First-principles data

Crystal  Space group  Method  Result
BaGaIO₆  P312  r²SCAN shifted to the HSE06 gap  refractive index at 589 nm (across c) 1.82; refractive index at 589 nm (along c) 1.80
EuV(PO₄)₂  C2/m  r²SCAN+U  field gradient Vzz (V) -5.04 ×10²¹ V/m²; field gradient's asymmetry (V) 0.80; quadrupole coupling size (V) 6.34 MHz; highest NQR line (V) 1.27 MHz; field gradient Vzz (P) -1.65 ×10²¹ V/m²; field gradient's asymmetry (P) 0.26
Ag3Te2Se  Immm  r2SCAN meta-GGA  plasma frequency 6.09 eV; rms Fermi velocity 7.78 ×10⁵ m/s; resistivity times mean free path 10.7 ×10⁻¹⁶ Ω m²; lowest plasma frequency 5.59 eV; highest plasma frequency 6.53 eV; resistivity times mean free path along best axis 9.31 ×10⁻¹⁶ Ω m²
Cu2MgAlSe4  I-42m  r2SCAN meta-GGA  net moment 0.1 μB/atom